| crystal | system | method | angle C-Ta-N [degrees] | min ∠Cl-Ta-Cl [degrees] | largest chlorine–tantalum–chlorine bond angle [degrees] | smallest chlorine–tantalum–nitrogen angle [degrees] | largest ∠Cl–Ta–N [degrees] |
|---|---|---|---|---|---|---|---|
| gaseous TaCl4(dmp)⁻ | doublet, anion of: tetrachloro(3-dimethylaminopropyl)tantalum | ωB97X-D3(BJ) | 76 | 90 | 177 | 81 | 171 |